Computed values

Nb2CN (space group R-3m) by DFT (r2SCAN) => shear modulus 170 GPa, Young's modulus 432 GPa
MnTi25O52 (space group I-4) by r2SCAN+U => shear modulus 64 GPa, Young's modulus 173 GPa
Li5Cd2In2Bi5 (space group C2/m) by r2SCAN+rVV10 => shear modulus 14 GPa, Young's modulus 36 GPa
NaPF6 (space group Fm-3m) by DFT (r2SCAN) => shear modulus 11 GPa, Young's modulus 29 GPa
Ag2TaXeF11 (space group P1) by r2SCAN+rVV10 => shear modulus 10 GPa, Young's modulus 25 GPa
CrGeI4 (space group P2/m) by r2SCAN+rVV10 => shear modulus 9 GPa, Young's modulus 24 GPa
Na3Sn (space group Fm-3m) by DFT (r2SCAN) => shear modulus 7 GPa, Young's modulus 18 GPa
BaYAuSe3 (space group Cmcm) by r2SCAN+rVV10 => shear modulus 26 GPa, Young's modulus 67 GPa
ordered YRhHg1.5Zn2.5 (space group Pm) by DFT (r2SCAN) => shear modulus 46 GPa
Fe3Co4 (space group I4/mmm) by DFT (r2SCAN) => shear modulus 123 GPa, Young's modulus 306 GPa
RbRa4B3N6 (space group Im-3m) by DFT (r2SCAN) => shear modulus 27 GPa, Young's modulus 72 GPa
CsBiMn4Te3 (space group Amm2) by r2SCAN+rVV10 => shear modulus 10 GPa, Young's modulus 25 GPa
Li2AgSiO4 (space group C2/c) by DFT (r2SCAN) => shear modulus 45 GPa, Young's modulus 117 GPa
CuPtO2 (space group I4122) by r2SCAN+U => shear modulus 48 GPa, Young's modulus 132 GPa
WReB2 (space group I41md) by DFT (r2SCAN) => shear modulus 151 GPa, Young's modulus 399 GPa
NbO2F (space group Cc) by DFT (r2SCAN) => shear modulus 43 GPa, Young's modulus 79 GPa
ZrTiMoMn3 (space group P63mc) by DFT (r2SCAN) => shear modulus 68 GPa, Young's modulus 169 GPa
TiNb3S6 (space group Cmc21) by DFT-PBEsol => shear modulus 68 GPa, Young's modulus 164 GPa
Ba4CdScRuMoO12 (space group Pmmn) by r2SCAN+U+rVV10 => shear modulus 81 GPa, Young's modulus 205 GPa
Nd2Cu2O5 (space group Pbam) by r2SCAN+U => shear modulus 63 GPa, Young's modulus 166 GPa
beta-SeO2 by r2SCAN+rVV10 => shear modulus 18 GPa, Young's modulus 45 GPa
NiGa (space group P213) by DFT (r2SCAN) => shear modulus 70 GPa, Young's modulus 185 GPa
CuMoF5 (space group P-1) by r2SCAN+U => shear modulus 26 GPa, Young's modulus 65 GPa
MnSi2 (space group Cmce) by DFT (r2SCAN) => shear modulus 111 GPa, Young's modulus 265 GPa